- Zr₀.₆₃Te₀.₃₇Se₂ (P-3m1, trigonal), random mixed crystal: r2SCAN+rVV10 formation enthalpy -0.98 eV/atom